First-principles data

We ran r2SCAN meta-GGA on a free-standing (110) slab, 1.13 nm thick, of molybdenum disilicide [I4/mmm, no. 139] (5 atomic layers thick, top surface covered by an ordered oxygen overlayer at 5.6 atoms nm⁻²) (remark: not checked against measurements) and found that its E_ads per O atom (vs. ½ O2, negative = exothermic, ZPE excluded) is -3.22 eV.
We ran PBEsol on rescaled r2SCAN geometries on a free-standing (110) slab, 0.63 nm thick, of rhodium aluminide [Pm-3m, no. 221] (3 atomic layers thick, top surface covered by an ordered oxygen overlayer at 8 atoms nm⁻²) (remark: not checked against measurements) and found that its E_ads per O atom (vs. ½ O2, negative = exothermic, ZPE excluded) is -3.00 eV.
When a free-standing (0001) slab, 0.72 nm thick, of tantalum nitride [P-6m2, no. 187] (5 atomic layers, Ta-terminated on both sides, ordered O adlayer of 6.7 atoms/nm² on the top surface) is calculated with r2SCAN meta-GGA (remark: not checked against measurements; for the clean film: magnetic here, unlike the bulk, perhaps spuriously; for the clean film: not relaxed again in its lowest spin state), the E_ads per O atom (vs. ½ O2, negative = exothermic, ZPE excluded) is -5.69 eV.
When a free-standing 1.06 nm thick (110) film of IrAl [Pm-3m] (5 atomic layers, with 7.9 O atoms/nm² adsorbed in an ordered layer on the top face) is calculated with RPBE on rescaled r2SCAN geometries (remark: not checked against measurements), the E_ads per O atom (vs. ½ O2, negative = exothermic, ZPE excluded) is -2.62 eV.
When a free-standing (001) slab, 1.77 nm thick, of niobium arsenide [I4_1md, no. 109] (12 atomic planes, different top and bottom terminations (top: Nb), ordered array of 8.3 O adatoms per nm² on the upper surface) is calculated with RPBE on rescaled r2SCAN geometries (remark: not checked against measurements), the E_ads per O atom (vs. ½ O2, negative = exothermic, ZPE excluded) is -3.71 eV.
We ran r2SCAN meta-GGA on a free-standing (110) slab, 1.09 nm thick, of iridium [Fm-3m, no. 225] (8 atomic layers thick, top surface covered by an ordered oxygen overlayer at 9.5 atoms nm⁻²) (remark: not checked against measurements; for the clean film: magnetic here, unlike the bulk, perhaps spuriously) and found that its E_ads per O atom (vs. ½ O2, negative = exothermic, ZPE excluded) is -1.91 eV.
When a free-standing 0.84 nm thick (001) film of NiSi [Pnma] (12 atomic layers, both faces Si-terminated and cut 0.59 Å above the next Ni layer, with 5.9 O atoms/nm² adsorbed in an ordered layer on the top face) is calculated with r2SCAN meta-GGA (remark: not checked against measurements), the E_ads per O atom (vs. ½ O2, negative = exothermic, ZPE excluded) is -3.12 eV.